DFT results

Ag2 Ge1 La1 Si1 (I4mm), (001) biaxial strain, ε = +1.2%; HISS; volume per atom 21 Å³/atom